Simulation summary

A Si atom (bonded to 4 Si at 2.36 to 2.53 Å; 4.2 Å from the defect's centre; 7.1 Å into the Si from the interface) at interstitial H (charge -1; 8.5 Å into the Si from the interface) in a stack of SiO2/Si(111) was studied in PBEsol ΔSCF on HSE06 geometries (remark: atoms' shifts narrowly missed their lab check; one small model of the interface; the frozen core made Si's shifts 12% too large in test molecules), where its core-level Si 2p binding-energy shift (relative to the same atom without the defect) equals -0.67 eV, its initial-state part of the Si 2p shift (relative to the same atom without the defect) equals -0.58 eV and its final-state (screening) part of the Si 2p shift (relative to the same atom without the defect) equals -0.09 eV. Within harmonic transition-state theory on r²SCAN+rVV10//rev-vdW-DF2, the reaction Ru(PhEt)(chd)* → Ru(cyclo[CH2CHCHCHCHCH])(PhEt)* + H* on Ru(10-15) precovered with 5.9 NH per nm² (1.69 nm² cell, PhEt: ethylbenzene, chd: 1,3-cyclohexadiene) (remark: the same calculation in rev-vdW-DF2 missed its lab check on clean surfaces' barriers; a bond is so stretched that an adsorbate may be little more than its pieces; the layer rearranges into a higher form than its reference, and a lower one may exist; an adsorbate's ring lies on the surface, and has nearly left its metal; it may split as it lands; the barrier may be far too high, as the path may not begin at the reactant's lowest pose; the search may have missed a lower arrangement of the layer; the barrier may be too low, as DFT didn't follow the whole path; may be too fast, as any rise to the separated fragments isn't counted) is found to have a log10 of the forward rate constant in s⁻¹ (200 °C) of 7.0, a log10 of the forward rate constant in s⁻¹ (300 °C) of 8.1 and a log10 of the forward rate constant in s⁻¹ (400 °C) of 8.8. Within r2SCAN, a Ga atom (with a share of the trapped electrons; neighbours O at 1.86, 1.87 and 1.92 Å; nearest metal Ga at 2.63 Å; 1.62 Å from the defect) at an O vacancy (charge 0; the missing O was bonded to 2 Ga and 1 Zn; nearest metals Ga at 1.5 Å, Ga at 1.6 Å, Zn at 2.3 Å, Zn at 3.3 Å and Ga at 3.6 Å) in amorphous oxide of Ga and Zn in the atomic ratio 1:1 (remark: a learned potential made the glass) is found to have a gain of s electrons in the atom's sphere (relative to the same atom without the defect) of 0.07. Within r2SCAN, a Zn atom (bonded to 4 O; 3.62 Å from the defect) at interstitial H (charge -1; as H on metal; nearest metals In at 1.8 Å, In at 1.9 Å, Zn at 2.9 Å, Zn at 3.0 Å and Zn at 3.2 Å) in amorphous oxide of In and Zn in the atomic ratio 1:1 (remark: not checked against measurements; a learned potential made the glass; usually not the lowest form at this charge; without the cell's charged background, about 0.2 eV higher per unit of positive charge; with the core hole its sign may differ) is found to have an initial-state Zn 1s binding-energy shift (relative to its element's mean in the defect-free film) of 0.00 eV and an initial-state Zn 1s binding-energy shift (relative to the same atom without the defect) of -0.09 eV. Be_Al–Sc_Al in wurtzite AlN (space group P63mc) (charge +1, spin 1, about C1 symmetry, nucleus: Al with 4 N at 1.87 to 1.90 Å, 1.89 Å from the atom with the most spin) was studied in PBEsol on HSE06 geometries (remark: not a gapped ground state in this method), where its quadrupole coupling eQVzz/h of ²⁷Al equals 4.59 MHz and its net spin on the atom (in its Voronoi cell) equals 0.001 electrons. Ni_Si in sinoite (Si2N2O) (charge -1, spin 3/2, about C1 symmetry, nucleus: Si with 1 O at 1.59 Å and 3 N at 1.73 to 1.74 Å, 3.15 Å from the atom with the most spin) was studied in r²SCAN on HSE06 geometries (remark: the isotropic part lacks core polarization), where its isotropic ²⁹Si hyperfine coupling a equals -4.98 MHz and its axial ²⁹Si hyperfine coupling b (A∥ = a + 2b) equals -1.01 MHz. Ge:V (Fd-3m, [V] = 6.8×10²⁰ cm⁻³, 1.56% of Ge sites) (periodic array of neutral dopants, at the undoped r2SCAN lattice, no spin-orbit coupling, conduction band edge taken at L) was studied in LAK on r²SCAN geometries (remark: not checked against measurements), where its dopant scattering potential for holes (rms matrix element times cell volume, between states 0.55 Å⁻¹ apart and 0.38 eV from the band edge) equals 62 eV Å³. I* on Si-terminated TaSi2(10-12) with Cl preadsorbed at a coverage of 9.2 nm⁻² (1.53 nm² cell) was studied in rev-vdW-DF2 (remark: this method missed its lab check on clean surfaces; the surface itself rearranges; the layer has a lower arrangement that the search missed; may include a further rebuilding of the surface; the layer is metastable), where its adsorption energy (negative if bound) equals -1.40 eV and its change in adsorption energy from the clean surface (positive if weaker) equals 1.38 eV. An O atom (bonded to 1 Ga and 2 Zn; 3.23 Å from the defect) at an O vacancy holding one H (charge -1; as H on metal; the missing O was bonded to 1 In, 1 Ga and 2 Zn; nearest metals Ga at 1.8 Å, Zn at 2.1 Å, In at 2.4 Å, Zn at 2.7 Å and Ga at 3.2 Å) in amorphous In-Ga-Zn oxide (In:Ga:Zn = 3:2:1) was studied in LAK on r²SCAN geometries (remark: such values missed their lab check; a learned potential made the glass; it may ionize in a larger cell; metals trap two of the electrons, and in HSE06 such forms are almost never as stable as charge +1; the sign means little, as η is near 1), where its quadrupole coupling C_Q of ¹⁷O equals -3.73 MHz. Within r2SCAN, PtAl2 (space group Fm-3m) (fluorite-type structure, in tension along [221], other stresses relaxed) (remark: past the first instability in r2SCAN) is found to have a true tensile stress (at 12.5% tensile strain) of 13.3 GPa, a true tensile stress (at 15% tensile strain) of 15.1 GPa, a true tensile stress (at 17.5% tensile strain) of 16.2 GPa, a true tensile stress (at 18.8% tensile strain) of 16.5 GPa, a true tensile stress (at 20% tensile strain) of 16.7 GPa and a true tensile stress (at 22.5% tensile strain) of 18.0 GPa. HCOOH* → HCOO* + H* on Mo(321) precovered with 7.2 Cl/nm² (1.11 nm² cell) was studied in RPBE//rev-vdW-DF2 (remark: not checked against measurements; the layer rearranges into a higher form than its reference, and a lower one may exist), where its reaction energy (each species adsorbed separately) equals -0.90 eV. C_Si–C_Si in beta-Si3N4 (space group P63/m) (net spin 1 μB at charge -1 and 0 μB at charge -2, in a metastable form at charge -2) was studied in HSE06 (remark: one charge is never the lowest (negative U); such values missed their lab check), where its relaxation energy (charge -1, from the geometry of charge -2) equals 1.08 eV, its Huang Rhys factor (charge -1, from the geometry of charge -2) equals 18, its effective phonon energy (charge -1, along the -1/-2 configuration coordinate) equals 52 meV, its relaxation energy (charge -2, from the geometry of charge -1) equals 0.73 eV, its Huang Rhys factor (charge -2, from the geometry of charge -1) equals 12 and its effective phonon energy (charge -2, along the -1/-2 configuration coordinate) equals 51 meV. Within r2SCAN, Ar trapped at a vacancy of Si in Ni3Si (space group Pm-3m) (Ar next to 12 Ni) (remark: rough, from a coarse k-mesh) is found to have a relaxation volume of 11.5 Å³. A Ga atom (neighbours O at 1.84, 1.92, 1.96 and 2.21 Å; H at 1.58 Å; nearest metal Ga at 3.14 Å; 1.58 Å from the defect) at an O vacancy holding two H (charge 0; as two H on metals; the missing O was bonded to 2 In and 1 Ga; nearest metals Ga at 1.9 Å, Ga at 2.7 Å, In at 2.9 Å, Ga at 3.2 Å and In at 3.3 Å) in amorphous oxide of In and Ga in the atomic ratio 1:2 was studied in r2SCAN (remark: not checked against measurements; a learned potential made the glass; with the core hole its sign may differ), where its initial-state Ga 1s binding-energy shift (relative to its element's mean in the defect-free film) equals -0.56 eV and its initial-state Ga 1s binding-energy shift (relative to the same atom without the defect) equals -0.42 eV. The band of the free N-H stretch of weakly hydrogen-bonded NH2 bonded to Hf and Si (one mode per cell) at the reacting site after the step N-H* + HfCl4 → N-HfCl3* + HCl on low-cristobalite SiO2(101) (NH2 coverage: 4.9 nm⁻²) (1.6 nm² cell) was studied in r²SCAN+rVV10 (remark: one of several forms of this termination; the product may have lower forms), where its mean length of the stretching bonds equals 1.015 Å and its Cartesian force constant between the bond's two atoms (along the bond) equals 40.7 eV/Å². Within PBE0-D3(BJ)/SMD//B3LYP-D4, the cleavage of the Si–O bond by HF in water for the Si(GeH3)3-OH cluster model of SiGe (3 further explicit waters, etchant at 1 mol/L, associative path) (remark: this method missed its lab check; the change with temperature is unreliable) is found to have a log10 of the Eyring rate per bond in s⁻¹ (80 °C, 1 mol/L of etchant) of 1.8. Within ωB97M-V/SMD//B3LYP-D4 with no outer waters, aqueous [MoO2(C3H2O4)(C3H3O4)(OH)]²⁻ (distorted octahedral, singlet, ligand bound by 3 carboxyl O, protonated at carboxyl O; ligand, in any protonation state: malonate) is found to have a lowest Wiberg bond order from Mo to the ligand's carboxyl O of 0.21, a highest Wiberg bond order from Mo to the ligand's carboxyl O of 0.46, a lowest Wiberg bond order from Mo to oxo of 1.66, a highest Wiberg bond order from Mo to oxo of 1.73 and a Wiberg bond order from Mo to hydroxide of 0.82. Within r2SCAN, 90° Shockley partial dislocation with an N interstitial in C (space group Fd-3m) (Burgers vector 1/6⟨112⟩, line along ⟨110⟩, glide plane (111), core structure: glide set, with the double-period reconstruction, one defect per 10.1 Å of line) is found to have a distance from N to its nearest atom (in the bulk, charge 0) of 1.27 Å, a Löwdin charge of N (in the bulk, charge 0) of -0.24 e, a Hirshfeld moment of N (in the bulk, charge 0) of 0.06 μB and a relaxation volume (in the bulk, charge 0) of 10.1 Å³. Within ωB97M-V/SMD//B3LYP-D4, the cleavage of the Si–N bond of Si(NH2)2-NH in cyclic Si(NH2)2NH(SiH2NH)3, a cluster model for silicon nitride, by aqueous OH⁻ (3 further explicit waters, etchant at 1 mol/L, associative path) (remark: this method missed its lab check) is found to have a Gibbs energy of the reactant complex relative to the separated reactants (25 °C) of 28.7 kJ/mol, a Gibbs energy of the first transition state relative to the separated reactants (Si-O forms, 25 °C) of 61.9 kJ/mol, a Gibbs energy of the intermediate relative to the separated reactants (adduct, 25 °C) of 27.1 kJ/mol, a Gibbs energy of the second transition state relative to the separated reactants (Si-N breaks and H transfer, 25 °C) of 73.7 kJ/mol and a Gibbs energy of the product complex relative to the separated reactants (25 °C) of -22.0 kJ/mol. wurtzite Al0.75Sc0.25N with Hf on 6.25% of the cation sites and compensating vacancies on 2.08% of the cation sites ((0001) film at -3% biaxial strain, one quasi-random Al32Sc12Hf3N48 cell, uniform polarization reversal through the layered hexagonal structure) was studied in r²SCAN+rVV10 (remark: this method missed its lab check; real films switch at far lower fields), where its intrinsic coercive field from the path's steepest slope (forward) equals 32.4 MV/cm and its intrinsic coercive field from the path's steepest slope (backward) equals 32.7 MV/cm. Within ωB97X-D3(BJ), the gas-phase abstraction Ti(N(CH3)2)3Cp + OH → Ti(CH3NCH2)(N(CH3)2)2Cp + H2O is found to have a reaction entropy at 298 K and 1 bar of 12.3 J/(mol K) and a zero-point contribution to the reaction enthalpy of -0.1 kJ/mol. the CH2C* → CHC* + H* step on a η2-CuAl(001) slab with Al/Cu termination, Miller indices referred to axes b < c < a was studied in harmonic transition-state theory on r²SCAN+rVV10//rev-vdW-DF2 (remark: the same calculation in rev-vdW-DF2 missed its lab check on barriers), where its log10 of the forward rate constant in s⁻¹ (200 °C) equals 3.3, its log10 of the forward rate constant in s⁻¹ (300 °C) equals 5.0, its log10 of the forward rate constant in s⁻¹ (400 °C) equals 6.2 and its log10 of the backward rate constant in s⁻¹ (300 °C, per site at unit coverages) equals 7.4. Within r²SCAN+rVV10, the reaction O-H* + O-Si(SiCl3)Cl2* → (O)2Si(SiCl3)Cl* + HCl (later ligand exchange; following O-H* + Si2Cl6 → O-Si(SiCl3)Cl2* + HCl; the grafted Si is bonded to one OH of the surface; SiCl3 = trichlorosilyl) on hydroxylated monoclinic HfO2(-111) surface bearing 2.3 terminal OH and 2.3 bridging OH per nm² (1.31 nm² cell) (remark: a surface group had already gained or lost an atom, unlike in the equation; the starting fragment isn't quite the equation's) is found to have a change in the cell's outward dipole (after the step, with any gaseous product gone, from the surface before the step) of -0.13 e Å. substitutional Pd at a site 4.1 Å below the Cu(111) surface was studied in BEEF-vdW on rescaled rev-vdW-DF2 geometries (remark: the same calculation in rev-vdW-DF2 missed its lab check on pure metals), where its substitution energy (Pd taken from solid Pd, Cu returned to solid Cu) equals -0.43 eV. a van der Waals heterostructure of monolayer PtSe2 on polar monolayer In2Te3 (α-In2Se3 structure) (2×2 on √3×√3 cells, rotated by 30°, the polar layer strained to fit, the polar layer's dipole towards PtSe2, which lies on its fourfold side) was studied in rev-vdW-DF2 (remark: not checked against measurements; sensitive to the choice of valence shells), where its interlayer binding energy equals 14.28 meV/Å² and its interlayer spacing between the facing atomic planes equals 3.420 Å. Within rev-vdW-DF2, the dissociation of adsorbed CH3CH(C)NCHCNC(CH2)CH2 into adsorbed CH3CH(C)NCHCNC(CH)CH2 and H on Ni(111) (remark: not checked against measurements) is found to have a reaction energy (each species adsorbed separately) of 0.43 eV. Within HSE06 on r²SCAN geometries, an O atom (neighbours Ga at 1.83 Å (which has 4 O), Ga at 1.99 Å (5 O), Zn at 2.09 Å (4 O); 3.23 Å from the defect) at an O vacancy (charge 0; the missing O was bonded to 2 Ga and 1 Zn; nearest metals Zn at 1.3 Å, Ga at 1.5 Å, Ga at 2.9 Å, Ga at 3.2 Å and Ga at 3.3 Å) in amorphous InGaZnO_x (In/Ga/Zn molar ratio 1/4/1) (remark: such values missed their lab check; a learned potential made the glass) is found to have a quadrupole coupling C_Q of ¹⁷O of 3.80 MHz and a field-gradient asymmetry η of 0.85. La on Ca's site next to O on F's site in CaF2 (space group Fm-3m) (in its lowest form at each charge) was studied in DD-r²SCAN (remark: not checked against measurements), where its isotropic principal value of the elastic dipole (positive if it expands the crystal) (charge 0) equals 6.5 eV. gaseous Ru(CO)3(NCMe)⁻ (doublet, rearranged, anion of: (acetonitrile)tricarbonylruthenium) was studied in ωB97X-D3(BJ), where its zero-point energy equals 1.933 eV. Within HSE06, interstitial Ag in α-Al2O3 (space group R-3c) (net spin 0 μB at charge +1 and 1 μB at charge 0) (remark: the same atoms are lower as another defect; one charge is never the lowest (negative U); such values missed their lab check) is found to have a relaxation energy (charge +1, from the geometry of charge 0) of 1.59 eV, a Huang Rhys factor (charge +1, from the geometry of charge 0) of 48, an effective phonon energy (charge +1, along the +1/0 configuration coordinate) of 27 meV, an effective phonon energy (charge 0, along the +1/0 configuration coordinate) of 33 meV and an emission width at 0 K (hole capture at charge 0) of 0.62 eV. A freestanding 0.43-nm-thick (10-11)-oriented thin film of NbSi2 (space group P6222) (11 atomic layers, both faces Si-terminated and cut 0.67 Å above the next Si layer, 300 K, current along [11-2-3]) was studied in r2SCAN (remark: not checked against measurements; the relaxation wasn't fully converged; magnetic here, unlike the bulk, perhaps spuriously; functionals differ widely on its moments; very sensitive to the Fermi level), where its ballistic conductance per width equals 0.789 G₀/nm, its ballistic conductance per cross-sectional area equals 0.142 ×10¹⁵ S/m², its ratio to the bulk's ballistic conductance per area equals 0.386, its ratio to the bulk's conductivity (at the same constant relaxation time) equals 0.129 and its share of the ballistic conductance in the majority spin channel equals 47 %. Within r²SCAN on r²SCAN+rVV10 geometries, a Cl atom (bonded to Al; one of 3 alike) of intact adsorbed AlCl3 on dimerized (100) face of Si0.5Ge0.5, each dimer carrying OH on its silicon atom and H on its germanium atom, with the OH groups zigzagging from side to side along the row (coverage 0.82 per nm²) (remark: one random arrangement of the alloy) is found to have a Bader charge of Cl (ground state) of -0.81 e, a Bader charge of Cl (with the core hole, counting its charge) of 0.01 e, an adsorbate's gain of Bader electrons with the core hole (which overstates the charge transfer) of 0.10 and a range of the initial-state Cl 2p3/2 shifts over the like atoms (highest less lowest) of 0.34 eV.